Computed values

| crystal | case | method | remark | result |
|---|---|---|---|---|
| Ir(acac)(CO)2* → Ir(CO)2* + acac* on Ir(211) | acac: acetylacetonate | harmonic transition-state theory on optB88-vdW//rev-vdW-DF2 | the same calculation in rev-vdW-DF2 missed its lab check on barriers; the barrier may be too low, as DFT didn't follow the whole path | log10 of the forward rate constant in s⁻¹ (200 °C) 12.6; log10 of the forward rate constant in s⁻¹ (300 °C) 12.7; log10 of the forward rate constant in s⁻¹ (400 °C) 12.7; log10 of the backward rate constant in s⁻¹ (300 °C, per site at unit coverages) 7.3; log10 of the reaction probability per collision from the gas (300 °C) 0.0 |
| reaction Ru(EtCp)(dmpd)* + O* → Ru(CH3C(CH2)CC(CH2)CH3)(EtCp)* + OH* on Ru(10-11) | dmpd: 2,4-dimethylpentadienyl | harmonic transition-state theory on RPBE//rev-vdW-DF2 | - | log10 of the forward rate constant in s⁻¹ (200 °C, per site at unit coverages) -3.2; log10 of the forward rate constant in s⁻¹ (300 °C, per site at unit coverages) -0.3; log10 of the forward rate constant in s⁻¹ (400 °C, per site at unit coverages) 1.8; log10 of the backward rate constant in s⁻¹ (300 °C, per site at unit coverages) -16.4 |
| elementary step CH3N* + * → CH2N* + H* on Mo(321) | - | harmonic transition-state theory on rev-vdW-DF2 | this method missed its lab check on barriers | log10 of the forward rate constant in s⁻¹ (200 °C) 8.6; log10 of the forward rate constant in s⁻¹ (300 °C) 9.2; log10 of the forward rate constant in s⁻¹ (400 °C) 9.7; log10 of the backward rate constant in s⁻¹ (300 °C, per site at unit coverages) 3.8 |
| reaction Si2* → 2 Si* on Si-terminated CoSi2(111) | - | harmonic transition-state theory on optB88-vdW//rev-vdW-DF2 | the same calculation in rev-vdW-DF2 missed its lab check on barriers | log10 of the forward rate constant in s⁻¹ (200 °C) 10.3; log10 of the forward rate constant in s⁻¹ (300 °C) 10.7; log10 of the forward rate constant in s⁻¹ (400 °C) 11.0; log10 of the backward rate constant in s⁻¹ (300 °C, per site at unit coverages) 7.2 |
| the reaction MoCl* + H* → Mo* + HCl* on Si-terminated tetragonal MoSi2(112) | - | harmonic transition-state theory on optB88-vdW//rev-vdW-DF2 | the same calculation in rev-vdW-DF2 missed its lab check on barriers; no saddle was found on the path | log10 of the forward rate constant in s⁻¹ (200 °C, per site at unit coverages) -11.7; log10 of the forward rate constant in s⁻¹ (300 °C, per site at unit coverages) -7.1; log10 of the forward rate constant in s⁻¹ (400 °C, per site at unit coverages) -3.9; log10 of the backward rate constant in s⁻¹ (300 °C, per site at unit coverages) 13.1 |
| the reaction SiCl2CH3* → CH3* + SiCl2* on Si-terminated NiSi2(111) | - | harmonic transition-state theory on rev-vdW-DF2 | this method missed its lab check on barriers | log10 of the forward rate constant in s⁻¹ (200 °C) -5.3; log10 of the forward rate constant in s⁻¹ (300 °C) -2.2; log10 of the forward rate constant in s⁻¹ (400 °C) 0.0; log10 of the backward rate constant in s⁻¹ (300 °C, per site at unit coverages) -0.6 |
| cyclo[CH2CH2CH2CH2CH2CH2CHCH]* + * → cyclo[CH2CH2CH2CHCH2CH2CHCH]* + H* over Rh(111) | - | harmonic transition-state theory on optB88-vdW//rev-vdW-DF2 | the same calculation in rev-vdW-DF2 missed its lab check on barriers | log10 of the forward rate constant in s⁻¹ (200 °C) 4.2; log10 of the forward rate constant in s⁻¹ (300 °C) 5.6; log10 of the forward rate constant in s⁻¹ (400 °C) 6.7; log10 of the backward rate constant in s⁻¹ (300 °C, per site at unit coverages) 7.7; log10 of the reaction probability per collision from the gas (300 °C) 0.0 |
| dissociation of adsorbed CoI2 into adsorbed CoI and I on the Al/Co-terminated CoAl(110) surface | - | harmonic transition-state theory on RPBE//rev-vdW-DF2 | - | log10 of the forward rate constant in s⁻¹ (200 °C) 9.6; log10 of the forward rate constant in s⁻¹ (300 °C) 10.1; log10 of the forward rate constant in s⁻¹ (400 °C) 10.5 |
| reaction Ta((CH3)3CN)(N(CH3)2)2* → Ta(N(CH3)2)2* + (CH3)3CN* on Al-terminated Al3Ta(110) | - | harmonic transition-state theory on r²SCAN+rVV10//rev-vdW-DF2 | the same calculation in rev-vdW-DF2 missed its lab check on barriers; the saddle has no imaginary mode on a rigid slab | log10 of the forward rate constant in s⁻¹ (200 °C) -2.6; log10 of the forward rate constant in s⁻¹ (300 °C) 0.0; log10 of the forward rate constant in s⁻¹ (400 °C) 1.8; log10 of the backward rate constant in s⁻¹ (300 °C, per site at unit coverages) 3.0 |
| the reaction W(CH2)(CH3)5* → W(CH3)5* + CH2* on Si-terminated tetragonal WSi2(112) | - | harmonic transition-state theory on optB88-vdW//rev-vdW-DF2 | the same calculation in rev-vdW-DF2 missed its lab check on barriers; the surface itself rearranges; the barrier may be far too high, as the path may not begin at the reactant's lowest pose; no saddle, as the path falls straight to the products | log10 of the forward rate constant in s⁻¹ (200 °C) 6.3; log10 of the forward rate constant in s⁻¹ (300 °C) 7.1; log10 of the forward rate constant in s⁻¹ (400 °C) 7.6; log10 of the backward rate constant in s⁻¹ (300 °C, per site at unit coverages) 6.5 |
| Ta(NH)Br4* decomposition to TaBr4* and NH* over the N-terminated (10-11) facet of epsilon-TaN | - | harmonic transition-state theory on r²SCAN+rVV10//rev-vdW-DF2 | the same calculation in rev-vdW-DF2 missed its lab check on barriers; the barrier may be too low, as DFT didn't follow the whole path | log10 of the forward rate constant in s⁻¹ (200 °C) 0.4; log10 of the forward rate constant in s⁻¹ (300 °C) 2.5; log10 of the forward rate constant in s⁻¹ (400 °C) 3.9; log10 of the backward rate constant in s⁻¹ (300 °C, per site at unit coverages) -2.7 |
| AlH* → Al* + H* on Cu(111) | - | harmonic transition-state theory on optB88-vdW//rev-vdW-DF2 | the same calculation in rev-vdW-DF2 missed its lab check on barriers | log10 of the forward rate constant in s⁻¹ (200 °C) 6.9; log10 of the forward rate constant in s⁻¹ (300 °C) 8.0; log10 of the forward rate constant in s⁻¹ (400 °C) 8.7; log10 of the backward rate constant in s⁻¹ (300 °C, per site at unit coverages) 10.8 |
| elementary step SiCl2F* → SiClF* + Cl* on the Ni-terminated (100) surface of δ-Ni2Si (axes b < a < c) | - | harmonic transition-state theory on rev-vdW-DF2 | this method missed its lab check on barriers; only an estimate, as no saddle converged | log10 of the forward rate constant in s⁻¹ (200 °C) 9.7; log10 of the forward rate constant in s⁻¹ (300 °C) 10.2; log10 of the forward rate constant in s⁻¹ (400 °C) 10.5; log10 of the backward rate constant in s⁻¹ (300 °C, per site at unit coverages) 8.7 |
| loss of one F atom from adsorbed SiF3CH3 to the surface, forming SiF2CH3* and F*, on Si-terminated TaSi2(10-12) | - | harmonic transition-state theory on r²SCAN+rVV10//rev-vdW-DF2 | the same calculation in rev-vdW-DF2 missed its lab check on barriers | log10 of the forward rate constant in s⁻¹ (200 °C) 2.8; log10 of the forward rate constant in s⁻¹ (300 °C) 4.4; log10 of the forward rate constant in s⁻¹ (400 °C) 5.5; log10 of the backward rate constant in s⁻¹ (300 °C, per site at unit coverages) 5.1; log10 of the reaction probability per collision from the gas (300 °C) -8.4 |
| OH* dissociation to H* and O* on the Al/Ir-terminated IrAl(110) surface | - | harmonic transition-state theory on r²SCAN+rVV10//rev-vdW-DF2 | the same calculation in rev-vdW-DF2 missed its lab check on barriers | log10 of the forward rate constant in s⁻¹ (200 °C) 3.9; log10 of the forward rate constant in s⁻¹ (300 °C) 5.5; log10 of the forward rate constant in s⁻¹ (400 °C) 6.6; log10 of the backward rate constant in s⁻¹ (300 °C, per site at unit coverages) 0.7 |
| dissociation of adsorbed RuF5 into adsorbed RuF4 and adsorbed F on the Ru/Si-terminated (110) surface of CsCl-type RuSi | - | harmonic transition-state theory on rev-vdW-DF2 | this method missed its lab check on barriers | log10 of the forward rate constant in s⁻¹ (200 °C) 4.6; log10 of the forward rate constant in s⁻¹ (300 °C) 5.6; log10 of the forward rate constant in s⁻¹ (400 °C) 6.3; log10 of the backward rate constant in s⁻¹ (300 °C, per site at unit coverages) 1.5; log10 of the reaction probability per collision from the gas (300 °C) 0.0 |